formula; space group; system; theory; remark; result
the gas-phase dissociative ionization e⁻ + IrHCl → IrH⁺ + Cl + 2 e⁻; -; -; PBE0-D3(BJ)//ωB97X-D3(BJ); not checked against measurements; thermochemical onset at 0 K 12.19 eV
short-circuited Al(001)/wurtzite Al0.67Sc0.33N(0001)/Al(001) capacitor; -; single-domain ordered-alloy slab with 8 cation planes, minority cations forming zigzag chains, fcc aluminum strained to fit the slab, atomically abrupt interfaces; r2SCAN+rVV10; not checked against measurements; mean out-of-plane polar shift between the cation and anion sublattices in the bulk 0.50 Å
interstitially incorporated Tl in amorphous InGaZnO4; -; in the +1 charge state, mean over the most stable site of each cell; r²SCAN; "this method missed its lab check; a learned potential made the glass; charge or spin leaves the guest in some cells"; nearest-neighbor distance of Tl 2.28 Å
OH-terminated a-MoO3 (4.1 OH/nm²) as a model for molybdenum native oxide; -; reaction O-H* + Ru(dmpd)2 → O-Ru(dmpd)* + Hdmpd (Ru(dmpd)2 = bis(2,4-dimethylpentadienyl)ruthenium), lateral cell area 1.46 nm², under 10 Pa of gas; transition-state theory on r2SCAN+rVV10; "this method missed its lab check on sticking probabilities; a structure isn't fully relaxed; an upper limit; from a constrained structure, not a true saddle; includes a surface proton's move; its electronic state is in doubt; one patch of a glass that a learned potential made; with estimated vibrations"; "Arrhenius activation energy referenced to the adsorbed state at 250 °C 1.59 eV; log10 of the first-order pre-exponential factor for reaction of the adsorbed species in s⁻¹ at 250 °C 12.6; log10(k/s⁻¹) from the adsorbed state at 250 °C -2.7"
MoSi2; I4/mmm; C11b-type, [001] compression, transverse and shear stresses relaxed; RPBE; -; "true stress in compression at 12% strain 83.5 GPa; true stress in compression at 14% strain 100.7 GPa; true stress in compression at 16% strain 118.0 GPa"
polar dissociation of an isolated SeH(NH2) molecule to SeH⁻ and NH2⁺ by electron impact; -; -; ωB97M-V//ωB97X-D3(BJ); not checked against measurements; thermochemical onset at 0 K 11.36 eV
monoclinic P21/c Hf0.5Zr0.5O2 doped with 6.25% Sn on the cation sites; -; epitaxially strained to the (111) plane of the polar phase at 0% biaxial strain, in its own lowest-energy orientation, single Hf15Zr15Sn2O64 SQS; r2SCAN+rVV10; the monoclinic phase is strongly distorted; "effective coordination number of oxygen 3.2; average length of bonds to O 2.121 Å"
perovskite SrTiO3 with 6 Ti replaced by Sn in a supercell of 8 formula units; -; one stress-free quasi-random supercell, space group: P21, pseudocubic axes: a ≤ b ≤ c, single domain, temperature: 0 K, strain: fixed; DFT-LDA; "the same calculation in r2SCAN+rVV10 missed its lab check; omits the quantum motion that keeps real SrTiO3 non-polar"; "smallest eigenvalue of the static dielectric tensor 20.3; middle principal value of the diagonalised static permittivity tensor 24.8; largest principal component of the total (electronic + ionic) static dielectric tensor 25.4"
Ir(hfac)(CO)2 adsorbed on Ir(111); -; hfac: hexafluoroacetylacetonate; r2SCAN+rVV10//rev-vdW-DF2; the same calculation in rev-vdW-DF2 missed its lab check on binding energies; "harmonic-oscillator adsorption free energy at 10 Pa, 200 °C -2.11 eV; harmonic-oscillator adsorption free energy at 10 Pa, 300 °C -1.79 eV; harmonic-oscillator adsorption free energy at 10 Pa, 400 °C -1.47 eV"
complex formation in water (C6H5NO2 + [MoO4]²⁻ → [MoO3(C6H4NO2)(OH)]²⁻); -; ligand, in any protonation state: picolinate; PBE0-D3(BJ)/SMD//B3LYP-D4 with 12 explicit outer waters; not checked against measurements, and ωB97M-V/SMD's mean absolute error on binding constants is 1.8 log units; logarithm of the equilibrium constant (log_10 K) at 25 °C -3.4
two-atom system of uncharged Pd and Pb in free space; -; most stable electronic state found within the spin-unrestricted approach; scalar-relativistic r2SCAN; -; "⟨S^2⟩ at 0.4 Å separation 0.00; ⟨S^2⟩ at 0.45 Å separation 0.00; ⟨S^2⟩ at 0.5 Å separation 2.01; ⟨S^2⟩ at 0.6 Å separation 1.00; ⟨S^2⟩ at 0.7 Å separation 2.01; ⟨S^2⟩ at 0.8 Å separation 2.01"
B-doped wurtzite Al0.67Sc0.33N with B on 8.33% of cation sites; -; single-domain, fully relaxed Al28Sc16B4N48 supercell, one special quasi-random structure; HSE; not checked against measurements; "piezoelectric tensor component e33 2.17 C m⁻²; piezoelectric tensor component e31 -0.76 C m⁻²; piezoelectric tensor component e15 -0.24 C m⁻²; substrate-clamped piezoelectric coefficient (e31,f) -2.16 C m⁻²"
reaction MoF6(g) + B2H6(g) → Mo(s) + 2 BF3(g) + 3 H2(g); -; -; RPBE//rev-vdW-DF2; this method missed its lab check, putting depositions too far uphill; "reaction energy from total electronic energies -4.52 eV; ΔG_rxn (200 °C, each gas at 1 bar) -6.59 eV; ΔG_rxn (300 °C, each gas at 1 bar) -6.96 eV; ΔG_rxn (400 °C, each gas at 1 bar) -7.32 eV"
wurtzite-type Al0.75Sc0.25N doped with zinc on 2.08% of the cation sites and oxygen on 2.08% of the anion sites; -; zero pressure, one Al35Sc12ZnN47O SQS; r2SCAN+rVV10; -; "static dielectric constant perpendicular to c at fixed strain 9.12; static dielectric constant along c at fixed strain 11.94"
third intermediate in the aqueous cleavage of the Si-N bond of Si(NH2)3-NHSi(OH)3 (a cluster model of silicon nitride) by H3PO4; -; "3 further explicit waters, etchant at 1 mol/L, associative path; at this point: adduct"; ωB97M-V/SMD//B3LYP-D4; -; "Si-N Wiberg bond order (bond to the leaving group) 0.45; IAO partial charge of the central Si 1.74 e; IAO charge on the leaving N -0.96 e; Wiberg bond index of the newly formed Si–O bond 0.63"
reaction Hf(N(CH3)2)(NH2)* → Hf(N(CH3)2)(NH)* + H* on Hf/N-terminated HfN(100); -; -; rev-vdW-DF2; "this method missed its lab check; the program warned about an electronic state; the barrier may be too low, as DFT didn't follow the whole path"; E_a from the adsorbed reactant 0.83 eV
amorphous In-Ga-Zn oxide (In:Ga:Zn = 1:1:4); -; "Zn atom (bonded to 4 O and 1 H; to 4 O without the defect; 1.79 Å from the defect) at an O vacancy holding two H (charge +2; as one H on metal and a hydroxyl; the missing O was bonded to 4 Zn; nearest metals Zn at 2.0 Å, Zn at 2.3 Å, Zn at 2.3 Å, Zn at 2.3 Å and Zn at 3.5 Å)"; HSE06 on r2SCAN geometries; "such values missed their lab check; a learned potential made the glass"; ⁶⁷Zn quadrupole coupling constant (C_Q) 14.1 MHz
α-quartz SiO2; P3221; C on O's site next to C on Si's site, charge +1, C1 symmetry, atom: the defect's C with the longer distance to its nearest O, with 1 O, 1 C and 1 Si as neighbours; r²SCAN; -; "single-atom spring constant k_max along the stiffest direction with all other atoms clamped 47.9 eV/Å²; self-force constant along the middle principal axis with the rest of the lattice frozen 39.9 eV/Å²; minimum principal value of the onsite force-constant tensor Φ_ii (all other atoms clamped) 9.15 eV/Å²"
bare Co(0001); -; ordered monolayer of the carboxylic acid C5H10O2 (R-COOH → RCOO* + ½ H2, R = butyl), 4.76 molecules per nm², 1 per cell; rev-vdW-DF2; "this kind of calculation missed its lab check; such changes were mostly too negative"; ΔWF upon coating -1.63 eV
Ti adatom on the Se side of free-standing monolayer Janus 2H-WSSe; -; -; HSE; "the same atoms are lower as another defect; such sites, shapes and spins missed their lab check"; "net magnetic moment from spin at q = -1 5 Bohr magnetons; d_NN(Ti–Se), q = -1 2.48 Å; vertical height of Ti above the outermost atomic layer of the monolayer, charge state -1 1.59 Å; Bader charge on Ti (q = -1) 0.76 e"
the reaction CHCC* → CH* + C2* on Si-terminated IrSi(011) (axes b < a < c); -; -; RPBE//rev-vdW-DF2; not checked against measurements; energy of reaction with all species adsorbed separately 0.88 eV
amorphous indium gallium zinc oxide with an atomic ratio of In:Ga:Zn = 4:2:3; -; "O atom (bonded to 2 In and 2 Zn; 3.90 Å from the defect) at interstitial H (charge +1; as a hydroxyl; nearest metals Zn at 2.3 Å, Zn at 2.4 Å, Zn at 2.4 Å, In at 2.5 Å and Ga at 3.0 Å)"; r²SCAN; "such values missed their lab check; a learned potential made the glass"; "¹⁷O quadrupolar coupling constant C_Q 3.30 MHz; EFG asymmetry parameter η 0.33"
HfSiO4; I41/amd; vacancy of O next to a vacancy of O, charge +1, spin 1/2, about C2v symmetry, nucleus: O with 1 Si at 1.65 Å and 2 Hf at 2.10 to 2.25 Å, 3.81 Å from the atom with the most spin, mean of 2 alike; HSE; the sign means little, as η is near 1; "oxygen-17 quadrupole coupling constant (QCC) 3.44 MHz; EFG asymmetry parameter η 0.98"
dissociation of cyclo[CH2CH2CHCHCH]* into CpH* and H* on the Ru(10-11) surface; -; -; r2SCAN+rVV10//rev-vdW-DF2; not checked against measurements; energy of reaction with all species adsorbed separately -0.75 eV